Computed values

At the r²SCAN+U level, Mn9TiO20 in C2/m shows an average Mn Bader charge of 1.98 e, an average Ti Bader charge of 2.37 e and an average O Bader charge of -1.01 e.
According to r²SCAN, PdPt2Ga6 in P-3m1, no. 164 has an intraband plasma frequency of 7.76 eV, a √⟨v_F²⟩ of 10.6 ×10⁵ m/s, a ρ·λ of 8.96 ×10⁻¹⁶ Ω m², a min. plasma freq. of 7.43 eV, a largest principal plasma frequency of 7.92 eV and a ρλ along the most favorable axis of 8.67 ×10⁻¹⁶ Ω m².
According to r²SCAN, Mg2Ir in Cmcm, no. 63 has a volume per atom of 16.1 Å^3/atom.
At the r²SCAN level, Ti3FeAl3Ge2 in P-62m, no. 189 shows an absolute value of eQV_zz/h at the germanium nucleus of 12.3 MHz and a highest Ge NQR frequency of 2.06 MHz.